First-principles data

uncovered (0001) face of ruthenium, band of the antisymmetric C-H stretch of CH2 bonded to C and S (mixed with the antisymmetric C-H stretch of CH3 bonded to C; one mode per cell) at the reacting site after the step EtSH → SEt* + H* (EtSH dissociates at a bond to H), lateral cell size 1.0 nm²; PBEsol (remark: not checked against measurements; the product may have lower forms); IR intensity per cell with the field normal to the surface: 0.0 km/mol